DFT results

DFT (r2SCAN) run on LaCrThN₄ (space group I4mm) finished: ΔEf = -1.3 eV/atom
DFT (r2SCAN) run on Na₂CdGeO₄ (space group Pmn2₁) finished: mean atomic volume = 14 Å^3/atom
hybrid DFT (HSE06) run on Li₂VN₂ (space group Ibam) finished: theoretical Eg^dir = 1.04 eV
r2SCAN+D4 run on SbCl₅·H₂O (space group P1) finished: ΔEf = -0.8 eV/atom
DFT (r2SCAN) run on BaB₂O₃F₂ (space group P31m), gap: HSE06, wavelength: 589, thickness: 500 finished: theoretical Kane energy at the minimum direct band gap = 0.06 eV
DFT (r2SCAN) run on LaMnH3 (space group P4/mmm) finished: maximum local magnetic moment = 2.79 μ_B, spontaneous magnetization = 0.00 T, magnitude of the spin polarization at the Fermi level = 0.0 %, FM stabilisation energy against the most favourable competing order = -20 meV per magnetic atom
DFT (r2SCAN) run on Gd₃Cu₄Ge₄ (space group Immm) finished: ρ = 8.60 g/cm³, formation energy ΔEcp relative to the most competing phases = -11 meV/atom, cohesive energy = 4.57 eV/atom, electronic density of states at the Fermi level N(EF) = 0.20 per eV per atom [experiment: density 8.2 g/cm³ (Gd6Cu8Ge8 type)]
DFT (PBE) run on Rb₂AlF₅ (space group P4/mmm) finished: mean atomic volume = 19 Å^3/atom
DFT (r2SCAN) run on UO₂Br₂ (space group Pnma) finished: ρ = 6.05 g/cm³, formation energy ΔEcp relative to the most competing phases = -13 meV/atom, cohesive energy = 5.14 eV/atom
r2SCAN+rVV10 run on BaPtH₆ (space group R3̄) finished: net magnetization = 0.0 μ_B/atom
hybrid DFT (HSE06) run on Rb₂CuCoCl₆ (space group I4/mmm) finished: theoretical Eg^dir = 2.29 eV
r2SCAN+rVV10 run on Na₂LiBe₃As₃ (space group R3m) finished: mean atomic volume = 18 Å^3/atom